DFT results

otherwise clean Si0.25Ge0.75(001)-2×1, band of the Si-H stretch of SiH bonded to two Ge and Si (2 modes per cell) at the reacting site before the step H* + H* → H2(g) (at the two atoms of one dimer (Si-H and Si-H)), 2.5 nm² cell by r2SCAN+rVV10 → mean length of the stretching bonds 1.491 Å, Cartesian force constant between the bond's two atoms (along the bond) 16.3 eV/Å²
α-cristobalite SiO2(101) slab bearing 4.9 single silanols (≡Si-OH) per square nanometer of surface, band of the symmetric Si-C stretch of CH3 bonded to Si (mixed with the symmetric Si-O stretch of O bonded to two Si; one mode per cell) at the reacting site before the step O-SiMe3* + SiCl4 → O-SiCl3* + SiMe3Cl (earlier: SiMe3(NMe2) binds at O-H and loses NMe2 as HNMe2), 1.6 nm² supercell by DFT-PBEsol → mean length of the stretching bonds 1.864 Å